r²SCAN run on interstitial H near the interface of SiO2 on Si0.75Ge0.25(110) strained to Si, 9.4 Å into the Si0.75Ge0.25 from interface 2, bonded to 1 Ge + 1 Si at charge +1, bonded to 1 Si at charge -1, Fermi level at the VBM of Si0.75Ge0.25, against H2 molecules (remark: one site in one model; includes a wider rearrangement of the stack; not checked against measurements) finished: defect formation energy in charge state +1 = 1.28 eV, defect formation energy in charge state 0 = 1.73 eV
LDA run on rutile TiO₂ codoped with 1 Pb_Ti and 2 F_O per 16 f.u., most stable configuration found, fully relaxed cell, C2 symmetry, parent rutile axes a ≤ b, monodomain response at 0 K and fixed strain (remark: the same calculation in r2SCAN+rVV10 missed its lab check; the rutile cell can't hold a distortion that may lower it; the gap is narrow, which makes responses unsure; undoped rutile TiO2 comes out much too soft) finished: lowest principal static dielectric constant = 88.8, intermediate principal value of the static permittivity tensor = 151, static dielectric constant εs (largest principal component) = 213
HSE06 on r2SCAN geometries run on a-Ga-Zn-O (cation ratio Ga:Zn = 1:1), Zn atom (bonded to 3 O at 1.84 to 1.97 Å), pristine, quenched model 3 (remark: such values missed their lab check; a learned potential made the glass) finished: ⁶⁷Zn NMR quadrupolar coupling parameter C_Q = 49.6 MHz
ωB97M-V/SMD//B3LYP-D4 run on first intermediate for Si-Ge bond breaking with aqueous OH⁻ as the etching species (SiGe represented by the SiF₃-Ge(SiH₃)₃ cluster), 3 further explicit waters, etchant at 1 mol/L, associative path; at this point: adduct finished: Wiberg bond index (WBI) for the Si-Ge bond to the departing group = 0.81, IAO atomic charge at the Si centre = 1.73 e, IAO partial charge of the leaving germanium atom = -0.40 e, Wiberg bond order of the new Si–O bond = 0.71